First-principles data

MgTiPt6 [No. 225] / DFT-r2SCAN / formation energy: -0.81 eV/atom
Ru2Be [No. 164] / DFT-r2SCAN / formation energy: 0.10 eV/atom
Al2ZrSn4O13 [No. 10] / DFT-HSE06 / formation energy: -2.30 eV/atom
ScW3B4 [No. 38] / DFT-r2SCAN / formation energy: -0.50 eV/atom
TaN [Pm] / DFT-r2SCAN / formation energy: -1.33 eV/atom; vs experiment: TaN (phase not stated): formation enthalpy = -58.2 kcal/mol (298 K)
MgAlSbTe [No. 156] / r²SCAN+rVV10 / formation energy: -0.58 eV/atom
Ba35MnO36 [P3m1] / r²SCAN0 / formation energy: -2.70 eV/atom
Sr5Ge2Te2 [No. 64] / DFT-r2SCAN / formation energy: -1.30 eV/atom